Calculated properties

Compound	Symmetry	Theory	Average volume per atom [Å³/atom]
Ti6NiAs2	P-62m	PET-OMat-S (machine-learned potential)	15.8
Y2AgAu3In2	P-4m2	r2SCAN	21.0